{"compound": "amorphous In-Zn oxide (In:Zn = 5:1)", "system": "In atom (bonded to 6 O; 2.97 Å from the defect) at an O vacancy (charge +2; the missing O was bonded to 4 In; nearest metals In at 2.0 Å, In at 2.5 Å, In at 2.9 Å, In at 3.0 Å and Zn at 3.2 Å)", "method": "r²SCAN", "remark": "such values missed their lab check, which had only other elements; a learned potential made the glass; includes a lasting rearrangement of the glass", "quadrupole coupling constant C_Q of ¹¹⁵In [MHz]": -283, "electric-field-gradient (EFG) asymmetry η": 0.28}
{"compound": "amorphous indium gallium zinc oxide with an atomic ratio of In:Ga:Zn = 2:3:1", "system": "In atom (bonded to 5 O; 3.65 Å from the defect) at interstitial H (charge +1; as a hydroxyl; nearest metals Ga at 2.5 Å, In at 2.7 Å, In at 2.9 Å, Zn at 3.1 Å and Ga at 3.1 Å)", "method": "r²SCAN", "remark": "such values missed their lab check, which had only other elements; a learned potential made the glass", "quadrupole coupling constant C_Q of ¹¹⁵In [MHz]": -236, "electric-field-gradient (EFG) asymmetry η": 0.32}
{"compound": "a-In-Ga-O (cation ratio In:Ga = 2:1)", "system": "In atom (bonded to 5 O; to 4 O without the defect; 3.37 Å from the defect) at interstitial H (charge -1; as H on metal; nearest metals In at 1.7 Å, In at 2.7 Å, In at 2.9 Å, In at 3.3 Å and In at 3.4 Å)", "method": "HSE06 on r2SCAN geometries", "remark": "such values missed their lab check, which had only other elements; a learned potential made the glass; usually not the lowest form at this charge; includes a lasting rearrangement of the glass; the sign means little, as η is near 1", "quadrupole coupling constant C_Q of ¹¹⁵In [MHz]": -164}
{"compound": "amorphous indium gallium zinc oxide with an atomic ratio of In:Ga:Zn = 2:1:3", "system": "In atom (bonded to 5 O at 2.02 to 2.31 Å), defect-free quenched configuration #7", "method": "r2SCAN with semicore states", "remark": "such values missed their lab check, which had only other elements; a learned potential made the glass", "quadrupole coupling constant C_Q of ¹¹⁵In [MHz]": -333}
{"compound": "a-In₂O₃", "system": "In atom (bonded to 5 O at 2.06 to 2.26 Å), defect-free quenched configuration #5", "method": "LAK on r2SCAN geometries", "remark": "such values missed their lab check, which had only other elements; a learned potential made the glass", "quadrupole coupling constant C_Q of ¹¹⁵In [MHz]": 124}
{"compound": "a-In-Ga-O (cation ratio In:Ga = 1:2)", "system": "In atom (bonded to 5 O; 3.90 Å from the defect) at an O vacancy (charge +2; the missing O was bonded to 1 In and 3 Ga; nearest metals Ga at 1.8 Å, Ga at 2.3 Å, In at 2.8 Å, Ga at 3.2 Å and Ga at 3.5 Å)", "method": "r²SCAN", "remark": "such values missed their lab check, which had only other elements; a learned potential made the glass; the sign means little, as η is near 1", "quadrupole coupling constant C_Q of ¹¹⁵In [MHz]": -173, "electric-field-gradient (EFG) asymmetry η": 0.94}
{"compound": "amorphous indium gallium zinc oxide with an atomic ratio of In:Ga:Zn = 4:1:1", "system": "In atom (bonded to 5 O; 3.93 Å from the defect) at an O vacancy with one H 4.0 Å away (charge -1; as H on metal; the missing O was bonded to 4 In; the metals nearest to the vacant site are In at 1.7 Å, In at 1.9 Å, In at 2.0 Å, Zn at 3.7 Å and Ga at 3.8 Å)", "method": "LAK on r2SCAN geometries", "remark": "such values missed their lab check, which had only other elements; a learned potential made the glass; metals trap two of the electrons, and in HSE06 such forms are almost never as stable as charge +1", "quadrupole coupling constant C_Q of ¹¹⁵In [MHz]": 252}
{"compound": "a-In-Zn-O (cation ratio In:Zn = 2:1)", "system": "In atom (bonded to 5 O; 3.75 Å from the defect) at an O vacancy holding one H (charge +1; as H on metal; the missing O was bonded to 4 In and 1 Zn; nearest metals Zn at 2.1 Å, In at 2.3 Å, In at 2.3 Å, In at 2.5 Å and In at 2.7 Å)", "method": "LAK on r2SCAN geometries", "remark": "such values missed their lab check, which had only other elements; a learned potential made the glass", "quadrupole coupling constant C_Q of ¹¹⁵In [MHz]": -213}
{"compound": "amorphous indium gallium zinc oxide with an atomic ratio of In:Ga:Zn = 1:2:1", "system": "In atom (bonded to 6 O at 2.05 to 2.30 Å), defect-free quenched configuration #7", "method": "LAK on r2SCAN geometries", "remark": "such values missed their lab check, which had only other elements; a learned potential made the glass", "quadrupole coupling constant C_Q of ¹¹⁵In [MHz]": -202}
{"compound": "amorphous indium gallium zinc oxide with an atomic ratio of In:Ga:Zn = 3:2:1", "system": "In atom (bonded to 5 O; 3.73 Å from the defect) at an O vacancy holding one H (charge -1; as H on metal; the missing O was bonded to 2 In, 1 Ga and 1 Zn; nearest metals Zn at 1.8 Å, Ga at 2.0 Å, In at 2.2 Å, In at 2.6 Å and In at 3.3 Å)", "method": "r²SCAN", "remark": "such values missed their lab check, which had only other elements; a learned potential made the glass; it may ionize in a larger cell; metals trap two of the electrons, and in HSE06 such forms are almost never as stable as charge +1; includes a lasting rearrangement of the glass; the sign means little, as η is near 1", "quadrupole coupling constant C_Q of ¹¹⁵In [MHz]": 241, "electric-field-gradient (EFG) asymmetry η": 0.99}
{"compound": "low-density a-InGaZnO₄ (ρ = 5.53 g/cm³)", "system": "In atom (bonded to 5 O; 3.87 Å from the defect) at an O vacancy with one H 2.2 Å away (charge -1; as H on metal; the missing O was bonded to 2 In and 1 Ga; the metals nearest to the vacant site are In at 1.4 Å, In at 1.9 Å, Ga at 2.9 Å, Zn at 3.0 Å and Ga at 3.1 Å)", "method": "r²SCAN", "remark": "such values missed their lab check, which had only other elements; a learned potential made the glass; it may ionize in a larger cell; metals trap two of the electrons, and in HSE06 such forms are almost never as stable as charge +1", "quadrupole coupling constant C_Q of ¹¹⁵In [MHz]": -249, "electric-field-gradient (EFG) asymmetry η": 0.51}
{"compound": "amorphous indium gallium zinc oxide with an atomic ratio of In:Ga:Zn = 5:1:6", "system": "In atom (bonded to 5 O; to 6 O without the defect; 2.54 Å from the defect) at an O vacancy holding one H (charge +1; as H on metal; the missing O was bonded to 3 In; nearest metals In at 2.1 Å, In at 2.3 Å, In at 2.5 Å, Zn at 3.4 Å and In at 3.5 Å)", "method": "r²SCAN", "remark": "such values missed their lab check, which had only other elements; a learned potential made the glass", "quadrupole coupling constant C_Q of ¹¹⁵In [MHz]": 305, "electric-field-gradient (EFG) asymmetry η": 0.65}
{"compound": "amorphous In-Zn oxide (In:Zn = 1:2)", "system": "In atom (bonded to 6 O; 3.84 Å from the defect) at interstitial H (charge -1; as H on metal; nearest metals Zn at 1.6 Å, In at 2.2 Å, Zn at 2.4 Å, Zn at 3.1 Å and In at 3.3 Å)", "method": "HSE06 on r2SCAN geometries", "remark": "such values missed their lab check, which had only other elements; a learned potential made the glass; usually not the lowest form at this charge", "quadrupole coupling constant C_Q of ¹¹⁵In [MHz]": 106}
{"compound": "amorphous In-Ga-Zn oxide (In:Ga:Zn = 3:1:2)", "system": "In atom (bonded to 6 O; 2.98 Å from the defect) at interstitial H (charge -1; as a hydroxyl; nearest metals Ga at 2.3 Å, In at 2.6 Å, In at 2.8 Å, In at 2.8 Å and Ga at 3.0 Å)", "method": "r²SCAN", "remark": "such values missed their lab check, which had only other elements; a learned potential made the glass; it may ionize in a larger cell; metals trap two of the electrons, and in HSE06 such forms are almost never as stable as charge +1", "quadrupole coupling constant C_Q of ¹¹⁵In [MHz]": 187, "electric-field-gradient (EFG) asymmetry η": 0.72}
{"compound": "amorphous indium gallium zinc oxide with an atomic ratio of In:Ga:Zn = 10:1:1", "system": "In atom (bonded to 6 O; 3.97 Å from the defect) at interstitial H (charge +1; as a hydroxyl; nearest metals In at 2.7 Å, In at 2.7 Å, In at 2.7 Å, In at 3.2 Å and In at 3.2 Å)", "method": "LAK on r2SCAN geometries", "remark": "such values missed their lab check, which had only other elements; a learned potential made the glass; the structure isn't a minimum in HSE06", "quadrupole coupling constant C_Q of ¹¹⁵In [MHz]": 215}
{"compound": "amorphous indium gallium zinc oxide with an atomic ratio of In:Ga:Zn = 1:4:1", "system": "In atom (bonded to 5 O at 2.09 to 2.17 Å), defect-free quenched configuration #5", "method": "r2SCAN with semicore states", "remark": "such values missed their lab check, which had only other elements; a learned potential made the glass", "quadrupole coupling constant C_Q of ¹¹⁵In [MHz]": 290}
{"compound": "a-In-Ga-O (cation ratio In:Ga = 3:1)", "system": "In atom (with a share of the trapped electrons; neighbours O at 2.18, 2.23, 2.25, 2.26 and 2.34 Å; nearest metal In at 2.78 Å; 1.97 Å from the defect) at an O vacancy with one H 2.3 Å away (charge -1; as H on metal; the missing O was bonded to 3 In; the metals nearest to the vacant site are In at 1.3 Å, In at 2.0 Å, In at 2.5 Å, In at 3.7 Å and In at 3.8 Å)", "method": "LAK on r2SCAN geometries", "remark": "such values missed their lab check, which had only other elements; a learned potential made the glass; the structure isn't a minimum in HSE06; it may ionize in a larger cell; metals trap two of the electrons, and in HSE06 such forms are almost never as stable as charge +1", "quadrupole coupling constant C_Q of ¹¹⁵In [MHz]": -196, "electric-field-gradient (EFG) asymmetry η": 0.72}
{"compound": "amorphous In-Ga oxide (In:Ga = 1:1)", "system": "In atom (bonded to 5 O; 3.73 Å from the defect) at an O vacancy with one H 2.1 Å away (charge -1; as H on metal; the missing O was bonded to 2 In and 1 Ga; the metals nearest to the vacant site are Ga at 1.6 Å, In at 2.0 Å, In at 2.2 Å, In at 3.7 Å and Ga at 3.7 Å)", "method": "HSE06 on r2SCAN geometries", "remark": "such values missed their lab check, which had only other elements; a learned potential made the glass; it may ionize in a larger cell; metals trap two of the electrons, and in HSE06 such forms are almost never as stable as charge +1", "quadrupole coupling constant C_Q of ¹¹⁵In [MHz]": 245}
{"compound": "amorphous indium gallium zinc oxide with an atomic ratio of In:Ga:Zn = 3:1:1", "system": "In atom (bonded to 6 O at 2.16 to 2.26 Å), defect-free quenched configuration #6", "method": "LAK on r2SCAN geometries", "remark": "such values missed their lab check, which had only other elements; a learned potential made the glass; the sign means little, as η is near 1", "quadrupole coupling constant C_Q of ¹¹⁵In [MHz]": -96}
{"compound": "a-In-Zn-O (cation ratio In:Zn = 1:3)", "system": "In atom (bonded to 5 O; to 6 O without the defect; 3.61 Å from the defect) at an O vacancy with one H 3.5 Å away (charge -1; as H on metal; the missing O was bonded to 1 In and 3 Zn; the metals nearest to the vacant site are Zn at 1.5 Å, Zn at 2.0 Å, Zn at 2.1 Å, In at 2.1 Å and In at 3.5 Å)", "method": "r²SCAN", "remark": "such values missed their lab check, which had only other elements; a learned potential made the glass; it may ionize in a larger cell; metals trap two of the electrons, and in HSE06 such forms are almost never as stable as charge +1", "quadrupole coupling constant C_Q of ¹¹⁵In [MHz]": 285, "electric-field-gradient (EFG) asymmetry η": 0.41}
{"compound": "amorphous In-Zn oxide (In:Zn = 1:1)", "system": "In atom (bonded to 5 O; 2.62 Å from the defect) at interstitial H (charge -1; as a hydroxyl; nearest metals In at 2.6 Å, In at 2.7 Å, In at 3.2 Å, In at 3.2 Å and In at 3.4 Å)", "method": "LAK on r2SCAN geometries", "remark": "such values missed their lab check, which had only other elements; a learned potential made the glass; it may ionize in a larger cell; metals trap two of the electrons, and in HSE06 such forms are almost never as stable as charge +1", "quadrupole coupling constant C_Q of ¹¹⁵In [MHz]": -149}
{"compound": "amorphous indium gallium zinc oxide with an atomic ratio of In:Ga:Zn = 2:1:2", "system": "In atom (bonded to 6 O at 2.10 to 2.50 Å), defect-free quenched configuration #7", "method": "LAK on r2SCAN geometries", "remark": "such values missed their lab check, which had only other elements; a learned potential made the glass; the sign means little, as η is near 1", "quadrupole coupling constant C_Q of ¹¹⁵In [MHz]": 143}
{"compound": "amorphous indium gallium zinc oxide with an atomic ratio of In:Ga:Zn = 1:1:4", "system": "In atom (bonded to 5 O; 3.85 Å from the defect) at an O vacancy holding one H (charge -1; as H on metal; the missing O was bonded to 1 Ga and 2 Zn; nearest metals Zn at 1.4 Å, Ga at 1.8 Å, Zn at 2.0 Å, Zn at 3.4 Å and In at 3.6 Å)", "method": "LAK on r2SCAN geometries", "remark": "such values missed their lab check, which had only other elements; a learned potential made the glass; it may ionize in a larger cell; metals trap two of the electrons, and in HSE06 such forms are almost never as stable as charge +1", "quadrupole coupling constant C_Q of ¹¹⁵In [MHz]": -185}